DFT results

We ran DFT-HSE06 on bromide sodalite Na4Al3Si3O12Br and found that its calculated bandgap energy is 6.08 eV. When Al2Si2O5(OH)4 (space group P1, no. 1) is calculated with DFT-HSE06, the calculated bandgap energy is 7.07 eV. We ran DFT-HSE06 on cerium lutetium selenide (CeLuSe2) (space group R-3m, no. 166) and found that its calculated bandgap energy is 0.00 eV. When CsSiHTeSe (space group Cm, no. 8) is calculated with DFT-HSE06, the calculated bandgap energy is 1.91 eV. We ran DFT-HSE06 on Sr5GeBi2 (space group Pnma) and found that its calculated bandgap energy is 0.58 eV. We ran DFT-r2SCAN on NiPdZnAl (space group P4mm) and found that its calculated bandgap energy is 0.00 eV. When LuZnPO (space group R-3m, no. 166) is calculated with DFT-r2SCAN, the calculated bandgap energy is 1.32 eV. When ZrTiCu (space group P4/nmm) is calculated with DFT-r2SCAN, the calculated bandgap energy is 0.00 eV.